With DFT (r2SCAN), we obtain for germanium incorporated on the aluminum sublattice in CaNbIr₂Al (I4̄m2) (1 out of 5) a density of states within about 0.4 eV of the Fermi level of 0.697 states/eV per atom.

With DFT (PBEsol), we obtain for the (112̄0) face of NbAu₂ (P6/mmm) (4.6 Å thick film) a density of states within about 0.2 eV of the Fermi level of 1.251 states/eV per atom.

With DFT (r2SCAN), we obtain for the (101) face of Mg₂La₃Ag (P4/mmm) (11.0 Å thick film) a work function of 2.81 eV.

Calculations on Sb substituting for As (site 1 of 2) in In6GaP5As2 (Cm) (1 in 6) with DFT (LDA) (remark: doubtful: it includes the strain energy of another functional's geometry) yield a substitution energy of 0.58 eV.

With DFT (r2SCAN), we obtain for a neutral native silicon interstitial in Zr₂PdSi₂ (P4/mbm) (40-atom simulation cell) a density of states within about 0.4 eV of the Fermi level of 0.333 states/eV per atom.

With MACE-MPA-0 (machine-learned potential), we obtain for nickel incorporated on the platinum sublattice in RuPt (P4/nmm) (1 out of 16) a substitution energy of 0.23 eV.

With DFT (r2SCAN), we obtain for the (110) face of MoMnAs (F4̄3m) (9.9 Å thick film) (remark: doubtful) a largest spin moment on one atom of 3.119 μB.

Calculations on gold incorporated on the zinc sublattice in YZnGa (P6₃mc) (1 out of 8) with r²SCAN+SOC yield a density of states within about 0.4 eV of the Fermi level of 0.256 states/eV per atom.

Calculations on a neutral vacancy on the titanium sublattice in TiNi₆Zn (P4/mmm) (32-atom simulation cell) with DFT (PBEsol) yield a density of states within about 0.4 eV of the Fermi level of 1.067 states/eV per atom, a spin polarisation near the Fermi level of -32.21 %, a net spin moment of the cell of 6.986 μB and a largest spin moment on one atom of 0.402 μB.

With DFT (LDA), we obtain for a neutral Cu-on-Zn antisite (site 1 of 3) in MgLa2Cu3Zn4 (P-4m2) (40-atom cell, from the pure elements) (remark: doubtful: it includes the strain energy of another functional's geometry) a formation energy of 0.43 eV.

With DFT (PBEsol), we obtain for antimony incorporated on the germanium sublattice in K₃H₂GeNO₃ (P1̄) (1 out of 4) a substitution energy of 2.59 eV.

Calculations on the (101̄0) face of ScAl₂ (P6₃/mmc) (13.8 Å thick film) with HISS yield a theoretical band gap of 0.00 eV. When bulk ScAl2 (C15 (Cu2Mg type), Fd-3m) is measured, the band gap is 0 eV (a metal, no gap).

Calculations on Ba3Au (Cmcm) with TM (remark: doubtful: it includes the strain energy of another functional's geometry) yield a formation energy of -0.28 eV/atom.

With HSE06+D3, we obtain for a sheet of ScAgP2Se6 (P-31c) (2 layers) a mean distance to the nearest neighbour of 2.308 Å, a height between the outermost atoms of 10.40 Å and a mean spacing of the layers of 6.888 Å.

Calculations on AlB₆N₄P₃ (R3m) with GFN1-xTB (tight binding) yield a theoretical widest gap near the Fermi level of 0.689 eV and a theoretical gap between filled and empty levels of 0.689 eV.

Calculations on IrMnO₄ (I4₁md) with DFT (r2SCAN) yield a lattice constant a of 6.302 Å and a lattice constant c of 6.006 Å.

Calculations on Si substituting for Al (site 1 of 2) in InGa5Al2As8 (R3m) (1 in 6) with PET-OMat-S (machine-learned potential) yield a substitution energy of 1.36 eV.

Calculations on Fe₆IrAl (C2/m) with TM yield a net magnetic moment of 1.95 μB/atom.

With hybrid DFT (HSE06), we obtain for the (11-20) surface of SnSi3C (R3m) (7.4 Å film) (remark: doubtful: it includes the strain energy of another functional's geometry) a surface energy of 0.85 J/m2.

Calculations on the (100) surface of Ta2Sn (I4/mmm) (8.8 Å film) with hybrid DFT (HSE06) yield a density of states within about 0.2 eV of the Fermi level of 0.417 states/eV per atom.

With rev-vdW-DF2, we obtain for a neutral vacancy on the selenium sublattice (next to 3 Bi) in Ba₂Bi₂Se₅ (P3̄m1) (36-atom simulation cell) a theoretical gap between filled and empty levels of 0.265 eV.

With OFR2, we obtain for Rh₈CoNi (P2/m) (remark: doubtful: it includes the strain energy of another functional's geometry) a formation energy of 0.03 eV/atom.

With SevenNet-0+D3(BJ) (machine-learned potential), we obtain for antimony incorporated on the gallium sublattice in zinc-blende GaAs (1 out of 16) a substitution energy of 1.29 eV.

Calculations on iron incorporated on the tungsten sublattice in scheelite CaWO₄ (12.5% Fe doping) with mBEEF yield a theoretical widest gap near the Fermi level of 1.640 eV and a theoretical gap between filled and empty levels of 1.640 eV.